Computed values

r2SCAN gives Ca2Al3InO8 in Pm, #6 a mean clamped-ion dielectric constant of 3.279 and a n_∞ (orientational average) of 1.811. r2SCAN predicts that TiVNb2O8 in Immm, #71 (remark: doubtful: the cell and its end members may not have kept one structure) has a ΔE_mix vs. Cmm2 VNbO4 and Cmm2 TiNbO4 of -20.83 meV/atom. HSE06+D3(BJ) gives Ge3S4Se2 in P3m1, #156 a calculated band gap E_g of 0.62 eV. PBEsol predicts that InAlN2 in P-4m2, #115 (at 1.5 GPa) (remark: doubtful) has a mean clamped-ion dielectric constant of 6.327, an average lattice thermal conductivity at 300 K of 108.5 W/(m K), a lattice thermal conductivity perpendicular to the c axis at 300 K of 122.4 W/(m K), a phonon thermal conductivity along the c-axis at 300 K of 80.62 W/(m K), a mean κ_lat of the monoisotopic crystal at T = 300 K of 109.8 W/(m K) and a n_∞ (orientational average) of 2.515. r²SCAN+D3(BJ) gives Si3GeS8 in I-42m a ρ of 2.706 g cm⁻³, a mean nearest-neighbor separation of 2.152 Å, a cell parameter a of 4.788 Å, a unit-cell parameter c of 22.13 Å, a mean Ge–neighbor distance (4 nearest neighbors) of 2.232 Å and a mean Si–neighbor distance (4 nearest neighbors) of 2.147 Å. PET-OMat-S (machine-learned potential) predicts that Mg2HgZnTe2Se2 in Pmm2 has a speed of sound (shear waves, polycrystal) of 1.765 km s⁻¹ and a Debye temperature derived from elastic moduli of 189.1 K. SOGGA11 predicts that NbMo4Pt2Rh in P-4m2, #115 has a ΔH_f of -0.30 eV atom⁻¹. r2SCAN gives Y4Hf3ZrSb4 in C2/m a ΔH_f of -0.87 eV atom⁻¹. r2SCAN predicts that CsNaNb2O6 in Pm, #6 has a calculated E_g^dir of 3.125 eV. PET-OMat-S (machine-learned potential) predicts that TiIrGeSi in P4mm, #99 has a lowest zone-center optical phonon frequency (negative if imaginary) of 47.31 cm^-1. HSE06 gives Ga3B4P7 in I-4m2, #119 a calculated E_g^dir of 1.108 eV. WC gives La5YSnSiC2 in Immm a density of electronic states g(E) within roughly 0.4 eV on either side of the Fermi level of 0.550 states/eV per atom. PBEsol predicts that Ta3VPt4Al4 in P-43m (remark: doubtful: the gap is so narrow that the bands may be inverted) has a harmonic mean of the directional hole effective masses of 0.168 m₀. vdW-DF2 gives In2AlGaSe4 in C2 an electron effective mass of 0.38 m₀. PBEsol predicts that cubic double perovskite strontium aluminum niobate has an absorption edge at α = 10 μm⁻¹ of 3.805 eV, a power reflection coefficient at 589 nm of 16.47 %, a real refractive index (589 nm) of 2.366, an extinction coefficient at 589 nm of 0.000, a real refractive index (193 nm) of 1.950 and an extinction coefficient at 193 nm of 0.275. GW (G0W0 from r²SCAN) predicts that ScSbO4 in Cmmm, #65 has a calculated E_g^dir of 3.775 eV. vdW-DF-C09 predicts that MgAu5As in P4/mmm, #123 has a cell volume per atom of 18.5 A^3/atom. MS-PBEl gives Ca4GeP in P4/mmm, #123 (remark: doubtful: it includes the strain energy of another functional's geometry) a ΔH_f of -0.74 eV atom⁻¹. HSE06+D3 predicts that CaMgBiI in R-3m, #166 (remark: without LO-TO splitting) has a highest-frequency Γ mode without LO–TO splitting of 252 cm^-1. r2SCAN predicts that TaIrRhAl in I-4m2 has a calculated band gap E_g of 0.00 eV. PBEsol predicts that RbLi2BN2 in I4/mmm has an ε_s of 11.0. HSE06 gives Li3TaTe4 in P-43m, #215 a ρ of 4.024 g cm⁻³, a mean nearest-neighbor separation of 2.682 Å, a cell parameter a of 6.649 Å and a mean distance between the tellurium site and the 4 closest atoms of 2.753 Å. PBEsol predicts that LiCNS in R3m, #160 has a ΔH_f of -0.34 eV atom⁻¹. r2SCAN gives CaLuLiS3 in C2/m an electron effective mass of 0.40 m₀.